First-principles data

HSE06 hybrid DFT run on Gd2NH3 (I-42d, tetragonal) finished: calculated bandgap energy = 2.2 eV
RPBE run on (110)-oriented NbIn4 surface (Im-3m, cubic) finished: DFT-RPBE adsorption energy E_ads of H = -0.23 eV, OH adsorption energy using the revised PBE functional of Hammer, Hansen and Nørskov = -0.90 eV, RPBE adsorption energy of H relative to that of OH = 0.66 eV
r2SCAN meta-GGA run on La2TbAu2As4 (C2/m, monoclinic) finished: density = 8.35 g cm⁻³, ΔE vs. competing phases = 39 meV atom⁻¹, density of states at the Fermi level = 0.27 per eV per atom
RPBE run on (100)-oriented cubic FeGe surface, slab: large finished: DFT-RPBE adsorption energy E_ads of H = 0.02 eV, DFT-RPBE adsorption energy E_ads of Cl = -0.77 eV, ΔE_H* − ΔE_Cl* (RPBE) = 0.79 eV
r2SCAN meta-GGA run on Hf3CO (R3m, rhombohedral) finished: E_f = -1.6 eV per atom
HSE06 hybrid DFT run on AuTh2Nb3O12 (C2/c, monoclinic) finished: calculated bandgap energy = 3.3 eV
r2SCAN meta-GGA run on ScIn2F7 (Cm), (010) surface finished: surface formation energy = 0.7 J/m2
r2SCAN+rVV10 run on GaAlAs2 (Pca21, orthorhombic) finished: K0 = 76 GPa
r2SCAN+rVV10 run on LiSrN (P4/mmm) finished: calculated bandgap energy = 0.0 eV
r2SCAN meta-GGA run on NiAs-type CoAs finished: density = 8.21 g cm⁻³, ΔE vs. competing phases = 43 meV atom⁻¹, atomisation energy per atom = 3.96 eV per atom, density of states at the Fermi level = 0.49 per eV per atom; vs observed: CoAs (modderite, Pnma): density 8.28 g/cm³
r2SCAN, against HSE06's band edges run on MgCdZn2S4 (I-4), P on S's site finished: defect donor level below the conduction band edge = 2.53 eV, dopant acceptor level above the VBM = 1.27 eV, distance of the deepest charge transition level from the closer band edge = 1.27 eV
RPA, on RPBE's structures run on ScHfCu2As3 (R3m), (0001) surface, sites: 1 finished: E_ads^RPA(OH) = 1.15 eV
r2SCAN meta-GGA run on (101)-oriented TiMnFe2Ni4Sb4 surface (P-42m, tetragonal) (remark: on the TiFeNi2Sb2 side of (101), with the saddle 0.61 eV below the gas) finished: Ea(NH3(g) dissociative adsorption, r2SCAN) = 0.00 eV
r2SCAN meta-GGA run on Ti4GaGe (P-6, hexagonal) finished: rigidity modulus = 66 GPa, elastic modulus = 170 GPa
r2SCAN meta-GGA run on KLiTiSiO5 (P4/nmm, tetragonal) finished: density = 3.10 g cm⁻³, ΔE vs. competing phases = 41 meV atom⁻¹, atomisation energy per atom = 5.75 eV per atom
HSE06 hybrid DFT run on Ba5Sr3Ca8Si8 (Pm, monoclinic) finished: calculated bandgap energy = 0.7 eV
r2SCAN+rVV10 run on Na4CuSc2In3ZrS12 (P2/m, monoclinic) finished: net magnetic moment μ = 0.0 μ_B/atom
r2SCAN meta-GGA run on (103)-oriented AcNi2As2 surface (I4/mmm, tetragonal), NSP calculation finished: work function Φ = 3.6 eV
r2SCAN meta-GGA run on TmYBi2 (P-3m1, trigonal) finished: average volume per atom = 32 Å^3/atom
r2SCAN+rVV10 run on InZr3S6 (R-3) finished: K0 = 30 GPa
r2SCAN meta-GGA run on PtCu2Ag5 (P4/mmm, tetragonal) finished: E_f = 0.0 eV per atom
r2SCAN+D4 run on BiSbO2S (Pnma, orthorhombic) finished: K0 = 27 GPa
r2SCAN meta-GGA run on NiPt2P6 (Pnnm, orthorhombic) finished: net magnetic moment μ = 0.0 μ_B/atom
HSE06 hybrid DFT run on Cu2MgSiSe2S2 (C2) finished: calculated bandgap energy = 2.5 eV